DFT results

Task: estimate the transition-state theory on HSE06-D3(BJ)//r²SCAN+rVV10 result for the reaction Mo(cht)(CO)3 → Mo(cht)(CO)2* + CO (Mo(cht)(CO)3 = tricarbonyl(cycloheptatriene)molybdenum) at a full inhibitor layer of (dimethylamino)trimethylsilane (bound by SiMe3(NMe2) + H* → SiC3H9* + C2H7N; 2.8 per nm²) on non-crystalline SiO2 with 4.1 surface OH groups per square nanometer (1.45 nm² periodic slab, gas held at 10 Pa) (remark: not checked against measurements; a spectator ligand has slipped on or left its metal; from a constrained structure, not a true saddle; one patch of a glass that a learned potential made; the slab has a lower form; with estimated vibrations).
Answer: log10 of the rate constant of the reaction from the adsorbed state in s⁻¹ (250 °C) -15.8